{"compound": "KBi2CuS4", "space_group": "C2/m", "method": "r2SCAN+rVV10", "formation enthalpy [eV atom⁻¹]": -0.62}